Computed values

HSE06 hybrid DFT run on Ti6RhPd (Pm-3), in the unit cell of V6RhPd finished: aggregate compressional wave velocity VP = 6.617 km s⁻¹, transverse elastic wave velocity in the polycrystal = 2.093 km s⁻¹, Debye temperature (elastic) = 299.5 K
MACE-MPA-0 (machine-learned potential) run on NiF3 (Pm-3m) finished: aggregate compressional wave velocity VP = 5.380 km s⁻¹, transverse elastic wave velocity in the polycrystal = 3.224 km s⁻¹, Debye temperature (elastic) = 434.9 K
SevenNet-0 (machine-learned potential) run on VMo3 (Fm-3m), at 5 GPa finished: aggregate compressional wave velocity VP = 5.769 km s⁻¹, transverse elastic wave velocity in the polycrystal = 1.577 km s⁻¹, Debye temperature (elastic) = 217.3 K
DFT (PBEsol) run on MnPtZn2 (I4/mmm), at a pressure of 3 GPa finished: aggregate compressional wave velocity VP = 4.742 km s⁻¹, transverse elastic wave velocity in the polycrystal = 2.385 km s⁻¹, Debye temperature (elastic) = 335.4 K
DFT (PBEsol) run on Pd7Cd (Fm-3m) finished: aggregate compressional wave velocity VP = 4.689 km s⁻¹, transverse elastic wave velocity in the polycrystal = 2.177 km s⁻¹, Debye temperature (elastic) = 296.1 K
r2SCAN meta-GGA run on FePdNi (C2/m) finished: aggregate compressional wave velocity VP = 5.248 km s⁻¹, transverse elastic wave velocity in the polycrystal = 2.483 km s⁻¹, Debye temperature (elastic) = 357.0 K
PET-OMat-S (machine-learned potential) run on Pb2FeAsO6 (Fm-3m) (remark: not the ground state) finished: aggregate compressional wave velocity VP = 5.432 km s⁻¹, transverse elastic wave velocity in the polycrystal = 2.924 km s⁻¹, Debye temperature (elastic) = 422.8 K
rev-vdW-DF2 run on rock-salt HgS (Fm-3m) finished: aggregate compressional wave velocity VP = 3.314 km s⁻¹, transverse elastic wave velocity in the polycrystal = 1.472 km s⁻¹, Debye temperature (elastic) = 178.7 K [experiment: HgS (cinnabar, P3121): longitudinal speed of sound = 2.4 km/s, transverse speed of sound = 1.27 km/s; HgS (phase not stated): Debye temperature = 152 K (calorimetric, extrapolated to 0 K)]
PET-OMat-S (machine-learned potential) run on NbAg7 (Fm-3m) finished: aggregate compressional wave velocity VP = 3.614 km s⁻¹, transverse elastic wave velocity in the polycrystal = 1.577 km s⁻¹, Debye temperature (elastic) = 201.8 K
DFT (PBEsol) run on GeTe2 (Pa-3), in the unit cell of PbTe2 finished: aggregate compressional wave velocity VP = 2.342 km s⁻¹, transverse elastic wave velocity in the polycrystal = 1.471 km s⁻¹, Debye temperature (elastic) = 144.7 K
DFT (PBEsol) run on Pd2Ge (I4/mmm) finished: aggregate compressional wave velocity VP = 4.656 km s⁻¹, transverse elastic wave velocity in the polycrystal = 1.968 km s⁻¹, Debye temperature (elastic) = 262.0 K
PET-OMat-S (machine-learned potential) run on MnNi3S4 (P-43m) finished: aggregate compressional wave velocity VP = 4.277 km s⁻¹, transverse elastic wave velocity in the polycrystal = 2.248 km s⁻¹, Debye temperature (elastic) = 289.9 K